Simulation summary

Sr₂Ru₃O₉ (I23, No. 197); r²SCAN; ΔE_f: -1.8 eV atom⁻¹
Cu₇O₄(AsO₄)₂ (P1̄, No. 2); r²SCAN; maximum on-site magnetic moment: 0.69 Bohr magnetons; J_s: 0.05 T
Ti₃AuSb₅ (C2/m, No. 12); r²SCAN+rVV10; magnetic moment: 0.0 Bohr magnetons per atom
PbCu₂O₃ (C2/c, No. 15); r²SCAN+U; magnetic moment: 0.0 Bohr magnetons per atom